Calculated properties

r2SCAN shifted to the HSE06 gap run on Ag7TaS6 (Cm, monoclinic) finished: RI (589 nm, ⊥ bc plane) = 3.01, b-axis refractive index at 589 nm = 3.05, real part of the refractive index for E ∥ c at 589 nm = 3.18
r2SCAN meta-GGA run on Ti3CrIr2 (Cmmm, orthorhombic) finished: C44 = 96.8 GPa, C55 = 99.4 GPa, C66 = 138 GPa
r2SCAN meta-GGA run on Ca2Cu2Au (C2/m, monoclinic) finished: C46 = 2.9 GPa
r2SCAN+rVV10 run on Tl2SeS (Fmmm, orthorhombic) finished: E(VB) − E(VB−1) = 1.15 eV
r2SCAN+U+rVV10 shifted to the HSE06 gap run on Mn2VO9 (P21) finished: b-axis refractive index at 589 nm = 2.78, 589 nm refractive index along an indicatrix axis inclined at 4° to a = 3.06, RI at 589 nm (close to the ab-plane normal) = 3.28
r2SCAN meta-GGA run on wurtzite-stannite Cu2CdSiS4 finished: S 3p-band center vs. VBM (occupied states) = -4.17 eV
r2SCAN+rVV10 run on C15H10BrClO2S (P-1, triclinic) finished: minimum C–H interatomic distance = 1.08 Å, minimum C–O interatomic distance = 1.36 Å, smallest carbon–carbon separation d_min = 1.37 Å, minimum O–S interatomic distance = 1.50 Å, minimum C–Cl interatomic distance = 1.74 Å, minimum C–Br interatomic distance = 1.90 Å
r2SCAN meta-GGA run on Gd2YTaO7 (Cmcm, orthorhombic) finished: electron band mass = 2.20 mₑ